Simulation summary

[ωB97M-V/SMD//B3LYP-D4] Si–O bond scission in aqueous SiF3-OSiF3, a molecular model of SiO2, by H2O with the aid of H3PO4, 3 further explicit waters, etchant at 1 mol/L, associative path (remark: this method missed its lab check; in ωB97M-V/SMD it lies below a neighboring minimum, so is no barrier from that side): Gibbs energy ΔG at 25 °C of transition state 2 (2 hydrogen transfers) referenced to infinitely separated reactants = -2.0 kJ/mol
[r2SCAN with semicore states] amorphous ternary oxide containing indium and gallium in a mole ratio of 1 to 2, O atom (bonded to 2 In and 1 Ga at 1.81 to 2.10 Å), defect-free, quenched sample 8 (remark: such values missed their lab check; a learned potential made the glass): ¹⁷O quadrupole coupling constant (C_Q) = 4.90 MHz
[DD-PBE0 on HSE06 geometries] GaAs, pair made of antisite Ga on the As sublattice and a Si dopant on an As site, charge 0, spin 1/2, about C1 symmetry, nucleus: Ga with 3 Ga at 2.39 to 2.52 Å, part of the defect and with the most spin (remark: sensitive to the k-mesh): atomic spin population (Voronoi partitioning) = 0.200 electrons
[r2SCAN] amorphous ternary oxide containing indium and zinc in a mole ratio of 2 to 1, Zn atom (bonded to 4 O; 3.79 Å from the defect) at an O vacancy holding one H (charge +1; as H on metal; the missing O was bonded to 2 In and 1 Zn; nearest metals Zn at 1.8 Å, In at 2.1 Å, In at 2.6 Å, In at 3.7 Å and Zn at 3.8 Å) (remark: not checked against measurements; a learned potential made the glass; includes a lasting rearrangement of the glass; without the cell's charged background, about 0.2 eV higher per unit of positive charge; with the core hole its sign may differ): initial-state Zn 1s core-level shift (CLS) from the mean Zn binding energy in the defect-free film = 0.33 eV, initial-state chemical shift of the Zn 1s XPS binding energy from the same atom's defect-free value = 0.22 eV
[r2SCAN ΔSCF] HfSiO4 (space group I41/amd), F on O's site next to P on Si's site, charge 0, atom: P with 3 O at 1.57 to 1.59 Å and 1 Si at 2.33 Å, part of the defect (remark: such values missed their lab check, which had only other elements): P 2p core-level shift with respect to P_Si in the +1 charge state = -2.52 eV, initial-state contribution to the P 2p core-level shift relative to substitutional P on the Si site in charge state +1 = -2.20 eV, core-hole screening contribution to the P 2p binding-energy shift with respect to substitutional P_Si with charge +1 = -0.32 eV
[DD-RSH-CAM] rhombohedral YOF, Ni interstitial defect (remark: a lower state may be missing; the carriers may be the host's own; a charge may not be stable; a further charge may be stable; this method missed its lab check): most positive stable charge state = 4 e
[binary-encounter-Bethe (BEB) theory on G0W0 levels//ωB97X-D3(BJ)] gaseous GaH(OiPr), name: hydrido(isopropoxo)gallium (remark: not checked against measurements): electron-impact ionization rate constant (Maxwellian EEDF, Te = 2 eV) = 4.5e-16 m³/s, electron-impact ionization rate constant (Maxwellian EEDF, Te = 3 eV) = 3.2e-15 m³/s, electron-impact ionization rate constant (Maxwellian EEDF, Te = 5 eV) = 1.9e-14 m³/s, electron-impact ionization rate constant (Maxwellian EEDF, Te = 10 eV) = 9.8e-14 m³/s
[RPBE//r2SCAN+rVV10] (100)-oriented β-ZrF4 surface, reaction Zr(tfac)2* + 2 F* → Zr vacancy + ZrF2(tfac)2(g) (tfac = trifluoroacetylacetonate) at a top Zr atom (originally bonded to 6 F), 1.54 nm² cell (remark: not checked against measurements; a state may be metastable; crowded by its periodic images): energy cost of releasing the etch product from the surface into the gas phase = -0.48 eV
[PBE0-D3(BJ)/SMD//B3LYP-D4] wet-etch step in which aqueous F⁻ breaks the Ta-O bond of the Ta2O5 cluster model TaO(OH)2-OTaO(OH)2, 1 further explicit water, etchant at 1 mol/L, a path on which the metal first binds the new group (remark: this method missed its lab check; the change with temperature is unreliable; the metal has fewer neighbors than in many solids, so may react far more easily than its film; the metal may hold too few waters; with so few waters the barrier may be far off; ωB97M-V's barriers on metals are below measured ones; forms with a further bridge, which can be much lower, were left out): log10(k_Eyring/s⁻¹) per bond at 80 °C with 1 mol/L etchant = 6.4
[HISS] O-deficient site (V_O) with added N close to the a-HfO2/a-InGaZn4O7 interface, 0.9 Å into the amorphous InGaZn4O7 from interface 2 (remark: one site in one model; shallow levels aren't counted; the defect moves or rebonds away from this site; includes a wider rearrangement of the stack; a more oxidized form may be more stable): stable charge state q at EF = EV (amorphous InGaZn4O7) = 5 e
[r2SCAN+rVV10//rev-vdW-DF2] reaction SiI* + H* → HI* + Si* on Si-terminated TaSi2(10-12) precovered with 7.9 Si per nm², 1.53 nm² cell (remark: the same calculation in rev-vdW-DF2 missed its lab check on clean surfaces' barriers; the surface itself rearranges): energy barrier measured from the isolated adsorbed reactants = 1.36 eV
[HSE06-D3//r2SCAN+rVV10] adsorption structure of GeH4 on bare, non-hydroxylated β-Si3N4(0001), coverage 0.67 per nm², reacted: split into GeH3 (on N and Si) and H (on Si), 1 Ge-H bond opened (remark: not checked against measurements; the surface is metastable, as it has a lower form; other products may be lower): reactive adsorption energy from the gas (negative if exothermic) = -3.64 eV
[LDA] bilayer of WSiGeN4 (N-Si-N-W-N-Ge-N from the bottom) on WSi2N4 midway between AbBcBbA BcCaCcB and AbBcBbA CaAbAaC stacking, sites lettered from the bottom, anions in capitals, strained to a common lattice (remark: not checked against measurements): ΔE relative to AbBcBbA BcCaCcB stacking = 10.85 meV per unit cell, interlayer distance between facing atomic planes = 3.104 angstrom, electrostatic potential difference (vacuum above minus vacuum below) = -537.6 mV
[LAK on r2SCAN geometries] a-In–Ga–Zn–O with cation ratio In:Ga:Zn = 2:1:2, In atom (neighbours O at 2.05, 2.08, 2.09 and 2.09 Å; nearest metal Zn at 3.15 Å; 4.49 Å from the defect) at an O vacancy with one H 3.6 Å away (charge 0; as H on metal; the missing O was bonded to 1 In, 1 Ga and 1 Zn; the metals nearest to the vacant site are In at 1.9 Å, In at 2.0 Å, In at 2.1 Å, In at 3.3 Å and In at 3.8 Å) (remark: not checked against measurements; a learned potential made the glass; the isotropic part lacks core polarization; this form is never the stable one in HSE06): ¹¹⁵In isotropic hyperfine coupling constant = 96.0 MHz, smallest-magnitude principal value of the ¹¹⁵In hyperfine tensor = 92.0 MHz, A_mid(¹¹⁵In) (hyperfine principal value of intermediate magnitude) = 93.0 MHz, principal hyperfine parameter Aii of ¹¹⁵In (largest in magnitude) = 102 MHz
[binary-encounter-Bethe (BEB) theory on G0W0 levels//ωB97X-D3(BJ)] gaseous VEtCl3, name: trichloro(ethyl)vanadium (remark: not checked against measurements): total electron-impact ionization cross section at 70 eV = 19.6 Å², total electron-impact ionization cross section at 100 eV = 19.0 Å², total electron-impact ionization cross section at 200 eV = 15.0 Å², total electron-impact ionization cross section at 500 eV = 8.78 Å², total electron-impact ionization cross section at 1000 eV = 5.31 Å²
[r2SCAN] monoclinic HfO2 (space group P21/c), Sr on Hf's site next to Ti on Hf's site, in its lowest form at each charge (remark: not checked against measurements): lowest principal elastic dipole moment at charge -2 and EF = Ev (positive sign: defect expands the lattice) = 7.3 eV, intermediate principal component of the defect elastic dipole in charge state -2, Fermi energy at the valence-band maximum, positive for a defect that expands the host = 12.3 eV, largest principal elastic dipole component, q = -2, Fermi level referenced to and set at the VBM (positive sign for lattice dilation) = 25.7 eV
[r2SCAN+rVV10//rev-vdW-DF2] CH3NH2 adsorbed on Si-terminated Mo5Si3(110) (remark: the same calculation in rev-vdW-DF2 missed its lab check): adsorption energy, with more negative values meaning stronger binding = -1.17 eV, E_form (ref. CH4(g), NH3(g), H2(g)) = -0.03 eV
[HSE06] baddeleyite (ZrO2), pair made of a Sc dopant on a Zr site and a Ti dopant on a Zr site, charge 0, spin 1/2, about C1 symmetry, nucleus: Zr with 7 O at 2.06 to 2.26 Å, 2.26 Å from the atom with the most spin (remark: a lower, rearranged state exists; the isotropic part lacks core polarization): ⁹¹Zr anisotropic hyperfine coupling constant b (A∥ = a + 2b) = 0.44 MHz
[LAK on r2SCAN geometries] amorphous ternary oxide containing indium and gallium in a mole ratio of 1 to 1, Ga atom (bonded to 6 O at 1.93 to 2.34 Å), defect-free, quenched sample 6 (remark: such values missed their lab check; a learned potential made the glass): NQCC C_Q for Ga-71 = 17.7 MHz
[r2SCAN+rVV10//rev-vdW-DF2] elementary step MoOCl3* → MoOCl2* + Cl* on NH-covered Mo(110) with 10.7 preadsorbed NH per nm², 1.12 nm² cell (remark: the same calculation in rev-vdW-DF2 missed its lab check on clean surfaces' barriers; the layer rearranges into a higher form than its reference, and a lower one may exist; it may split as it lands): forward activation barrier from the adsorbed reactant = 0.37 eV
[r2SCAN+rVV10] (101)-oriented alpha-cristobalite SiO2 with 4.9 Q3 Si-OH surface sites per nm², band of the antisymmetric Si-O stretch of O bonded to two Si (one mode per cell) at the reacting site after the step O-H* + SiMe3(NMe2) → O-SiMe3* + HNMe2, 1.6 nm² cell (remark: not checked against measurements; the product may have lower forms): out-of-plane IR intensity per cell = 330 km/mol
[HSE06] In-site Hf near the a-HfO2/a-In2O3 interface, 1.6 Å into the amorphous In2O3 from interface 1, at a site bonded to 6 O, Fermi level at the VBM of amorphous In2O3, against hcp Hf and tetragonal In (remark: one site in one model; a hybrid's energy for a metal is a doubtful reference; not checked against measurements): defect formation energy in charge state +1 = -8.39 eV
[r2SCAN on r2SCAN+rVV10 geometries] pristine Ir(111), C atom (in C11H10Co2O5; bonded to O and Co; one of 3 alike) of the adsorbed product of the step CCTBA → CO* + C11H10Co2O5* (CCTBA dissociates at its Co-C bond), coverage 0.98 per nm² (remark: the product may have lower forms; a charge-transfer final state, so the main line may lie higher): net Bader charge of the core-ionized carbon atom, core-hole charge included = 0.40 e, adsorbate Bader electron gain in the core-hole state (overstates charge transfer) = 0.89
[one-shot HSE06 on r2SCAN+rVV10 orbitals and geometries] substrate-free Hf0.5Zr0.5O2 film with a thickness of 6 cation layers, cut parallel to the (100) plane of the polar Pca21 crystal, polar axis c, Hf and Zr in alternate planes, 1×2 cell, bare, doped with 1 Mg for Hf and 1 O vacancy per 51 Å² cell, dopants in the outermost cation layer at the face with the lower vacuum level before doping (remark: not checked against measurements; the k-mesh can miss a band edge): ionisation energy at the face with the higher vacuum level before doping = 8.36 eV, vacuum level minus VBM at the face whose vacuum level was lower before doping = 8.08 eV, EA of the face with the higher vacuum level before doping = 3.15 eV, EA on the side with the lower vacuum level before dopant incorporation = 2.87 eV, calculated band-gap energy (counting any surface states) = 5.2 eV